DFT results

compound & symmetry & functional & formation energy [eV/atom] \\
\hline
monoclinic MgAlSiN$_{3}$ & Cc & r2SCAN meta-GGA & -1.46 \\